{"compound": "Pt3Ni3Ge2Si", "space_group": "Pm", "method": "DFT (PBEsol)", "average distance between Pt and its 11 nearest neighbours [Å]": 2.713}